H-terminated Ge(111) (one H per surface Ge atom), etch step (*Ge)2GeF2 + HCl(g) → (*Ge)GeClF2 + *GeH (HCl breaking the Ge-Ge back bond; once the site has reacted with 1 HF), periodic slab with a lateral area of 1.25 nm² by RPBE//r2SCAN+rVV10 (remark: not checked against measurements) -> E_ads = E(surface + reactant) − E(surface) − E(reactant) -0.05 eV, reaction energy from separated reactants to product 0.29 eV
α-cristobalite SiO2(101) surface with 4.9 single silanol groups per nm², surface O atom (bonded to Si, and to Si of the adsorbate; level with the adsorbate-free surface's top heavy atom) beside the adsorbed product of the step O-SiH2I* + O3 → O-SiHI(OOOH)* (earlier: SiH2I2 binds at O-H and loses I as HI), 0.61 nm⁻² coverage by r2SCAN+rVV10 (remark: the product may have lower forms) -> d(O–Si) 1.62 angstrom, bond length between surface O and adsorbate Si 1.61 angstrom